Computed values

When a zinc-on-yttrium substitution (Zn_{Y}) in cubic yttrium sesquioxide (Ia3̄, No. 206) (minimum-energy configuration at every charge state) is calculated with DD-r2SCAN (remark: not checked against measurements), the relaxation volume (charge -1, Fermi level at the valence band top) is -5.8 Å³, the relaxation volume (charge -1, Fermi level at the conduction band bottom) is -10.5 Å³, the slope of the formation energy with tensile biaxial strain in the (001) plane (charge -1, Fermi level at the valence band top) is 56 meV/%, the slope of the formation energy with tensile strain under uniaxial stress along [110] (charge -1, Fermi level at the valence band top, minimum over orientations) is 6 meV/% and the slope of the formation energy with tensile strain under uniaxial stress along [110] (charge -1, Fermi level at the valence band top, maximum over orientations) is 40 meV/%. We ran RPBE//rev-vdW-DF2 on an adsorbed layer of 1,3-C6H8 on Ir(211) (1.82 nm² cell, chd: 1,3-cyclohexadiene) (remark: not checked against measurements) and found that its mean adsorption energy per adsorbate (negative if bound) (0.5 per nm²) is -2.05 eV, its mean adsorption energy per adsorbate (negative if bound) (1.1 per nm²) is -2.00 eV, its mean adsorption energy per adsorbate (negative if bound) (1.6 per nm²) is -1.85 eV, its mean adsorption energy per adsorbate (negative if bound) (2.2 per nm²) is -1.76 eV, its mean adsorption energy per adsorbate (negative if bound) (2.7 per nm²) is -0.86 eV and its mean adsorption energy per adsorbate (negative if bound) (3.3 per nm²) is -0.29 eV. We ran DFT-LDA on orthorhombic Pca2_1 Hf₀.₅Zr₀.₅O₂ with La and Ce on 12.5% and 6.25% of the cation sites and compensating V_O on 3.12% of the O sites (unstressed, disorder represented by a single Hf₁₃Zr₁₃La₄Ce₂O₆₂ quasirandom cell) (remark: the polar phase is strongly distorted) and found that its mean static permittivity (at fixed strain) is 25.9, its static permittivity along the long axis a (at fixed strain) is 23.4, its static permittivity along b (at fixed strain) is 26.4 and its static permittivity along the polar axis c (at fixed strain) is 27.8. When the aqueous cleavage of the Si-Si bond of Si(OH)3-SiH3 (a cluster model of silicon) by HF with H3O⁺ (3 further explicit waters, etchant at 1 mol/L, its parts already together, associative path) is calculated with PBE0-D3(BJ)/SMD//B3LYP-D4 (remark: this method missed its lab check), the Gibbs energy of the reactant complex relative to the separated reactants (25 °C) is 20.6 kJ/mol, the Gibbs energy of the first transition state relative to the separated reactants (Si-F forms and H transfer, 25 °C) is 62.8 kJ/mol, the Gibbs energy of the intermediate relative to the separated reactants (adduct, 25 °C) is 55.8 kJ/mol, the Gibbs energy of the second transition state relative to the separated reactants (Si-Si breaks and 2 H transfers, 25 °C) is 100.4 kJ/mol and the Gibbs energy of the product complex relative to the separated reactants (25 °C) is -90.6 kJ/mol. When the rhodium monosilicide (2 0 1) surface (Pnma, No. 62) (outer planes as cut: Si/Si/Rh/RhSi at depths of 0.0/0.4/0.7/1.0 Å, axes: 5.6 × 3.1 × 6.4 Å) is calculated with r2SCAN+rVV10//rev-vdW-DF2 (remark: not checked against measurements), the surface energy (at mid-range chemical potentials) is 2.78 J/m2. We ran HSE06 ΔSCF on r2SCAN geometries on an aluminum-on-zirconium substitution next to an oxygen vacancy (Al_{Zr}–V_{O}) in hafnium zirconate (Pc, No. 7) (polar orthorhombic phase, Hf and Zr in alternate (001) planes, charge -1, on the O site with 2 Hf at 2.12 to 2.24 Å and 2 Zr at 2.15 to 2.26 Å, atom: Zr with 6 O at 2.06 to 2.27 Å, 2.1 Å from the defect) (remark: such values missed their lab check, which had only other elements) and found that its core-level Zr 3d binding-energy shift (relative to the perfect crystal) is -1.75 eV. We ran r2SCAN-D4//PBE0-D3(BJ) on the gas-phase reaction MoOF4 → MoF4 + O (remark: not checked against measurements) and found that its bond dissociation enthalpy at 298 K is 617.7 kJ/mol. We ran HSE on orthorhombic Pca2_1 HfO₂ with Y and Si on 6.25% and 3.12% of the cation sites and compensating V_O on 1.56% of the O sites (zero external stress, one Hf₂₉Y₂SiO₆₃ SQS supercell, one domain, index 1 for the long axis and 3 for the polar axis, pointing along P relative to fluorite) (remark: not checked against measurements) and found that its piezoelectric constant d33 is -1.0 pm/V, its piezoelectric constant d31 is -2.7 pm/V, its piezoelectric constant d32 is -1.4 pm/V, its piezoelectric constant d15 is -1.0 pm/V, its piezoelectric constant d24 is 7.2 pm/V and its piezoelectric constant d33,f of a clamped film (along c) is -2.16 pm/V. When a near-interface O vacancy in the nitrided SiO₂/4H-SiC system on the polar (0001) and (000-1) faces (nitrided SiO₂/4H-SiC(0001) interface 1 (Si face), 4.6 Å into the a-SiO₂, site coordinated by 2 Si) is calculated with HISS (remark: one site in one model; the same calculation in HSE06 missed its lab check), the effective correlation energy U (charge +1) is -0.87 eV and the effective correlation energy U (charge 0) is 4.74 eV. We ran r2SCAN+rVV10 on the removal of one surface atom as MoCl5(g) on monolayer MoS2, after adsorbing 8.6 Cl per nm² (1.40 nm² cell) (remark: not checked against measurements; a rebuilt layer, which a real surface needn't reach; an upper bound) and found that its removal energy (at the easiest site found, with any ligands taken from the surface) is 1.31 eV. When [Co(C₄H₃O₆)(H₂O)₃]⁻(aq) (octahedral, quartet, ligand bound by 1 alcohol O, 1 alcohol OH and 1 carboxyl O, protonated at coordinated alcohol O; ligand, in any protonation state: L-tartrate) is calculated with B3LYP-D4/C-PCM with no outer waters, the bond length from Co to the ligand's alcohol O is 1.966 Å, the bond length from Co to the ligand's carboxyl O is 2.126 Å, the bond length from Co to the ligand's alcohol OH is 2.290 Å, the shortest bond length from Co to water is 2.116 Å and the longest bond length from Co to water is 2.192 Å. When parallel bilayer ZrSe₂ with AbC BcA stacking (stacking listed bottom to top, anions in uppercase) is calculated with rev-vdW-DF2 with spin-orbit coupling (remark: not checked against measurements; rough, as the gap is nearly or fully closed), the valence band maximum relative to the vacuum above (at Γ) is -5.548 eV, the share of the valence band maximum on layer 1 from the bottom is 50 %, the share of the valence band maximum on layer 2 from the bottom is 50 %, the conduction band minimum relative to the vacuum above (at M) is -5.437 eV, the share of the conduction band minimum on layer 1 from the bottom is 50 % and the share of the conduction band minimum on layer 2 from the bottom is 50 %.